First-principles data

compound; space group; system; method; result
ordered ZnS₀.₅Se₀.₅; Pmm2, orthorhombic; neutral Zn-on-S antisite (Zn_S) (site 1 of 3), 24-atom cell; r²SCAN; "average nearest-neighbor outward relaxation at the defect site 0.098 Å; maximum displacement of a host atom from its unrelaxed position 0.114 Å"
CsCl-type TiRu; -; Sn at the Ti position (Sn_Ti), 1 in 16; r²SCAN; D(E) averaged from about 0.4 eV below to about 0.4 eV above E_F 0.218 states/eV per atom